Simulation summary

Task: estimate the GGA-PBEsol result for Ca₄Nb₂S₉ (P6₃/m, #176).
Answer: V/N 23.8 Å³ per atom

Q: What does optB88-vdW give for Nb₂Mo₂Se₅Te₃ (P3m1, #156) (remark: doubtful: it includes the strain energy of another functional's geometry)?
A: The E_form is -0.56 eV atom⁻¹.

Q: What does TM give for Sr₃VBiO₈ (R3m, #160)?
A: The V/N is 15.5 Å³ per atom.

Q: What does GGA-PBEsol give for caesium hexachloroantimonate (R3̄, #148)?
A: The elastic stiffness constant C33 is 24.72 GPa, the elastic stiffness constant C44 is 3.10 GPa, the Poisson's ratio (Voigt–Reuss–Hill average) is 0.296, the longitudinal wave velocity of the polycrystalline aggregate is 1.972 km/s, the isotropic aggregate VS is 1.061 km/s and the Debye temperature from elastic constants is 113.3 K.

Q: What does HSE06 hybrid DFT give for Nb2WMo (Fm-3m)?
A: The density of states within about 0.2 eV of the Fermi energy is 0.530 states/eV per atom and the Fermi velocity averaged over the Fermi surface is 8.666 10⁵ m/s.

Task: estimate the GGA-PBEsol result for beta-barium fluorozirconate (+1.5% (001) biaxial strain) (remark: without LO-TO splitting).
Answer: highest phonon wavenumber at q = 0 (without LO–TO splitting) 547 1/cm

Q: What does SG4 give for SrAg2Ge2 (I4/mmm)?
A: The density of states within about 0.2 eV of the Fermi energy is 0.300 states/eV per atom.

Q: What does HSE06 hybrid DFT give for Cs₂PbClI₂Br₃ (Fmm2, #42)?
A: The calculated band gap is 0.93 eV.

Task: estimate the SCAN result for InSbNAs (R3m, #160) (remark: doubtful: it includes the strain energy of another functional's geometry).
Answer: E_form 0.35 eV atom⁻¹

Q: What does r2SCAN meta-GGA give for ordered ZnSe₀.₁₂₅Te₀.₈₇₅ (P4̄m2, #115)?
A: The V/N is 27.8 Å³ per atom.

Task: estimate the HSE06 hybrid DFT result for ordered CuGa₀.₅Al₀.₅ (C2/m, #12).
Answer: calculated band gap 0.00 eV

Task: estimate the GGA-PBEsol result for K₂CaZrS₄ (P2/m, #10).
Answer: E_form -1.70 eV atom⁻¹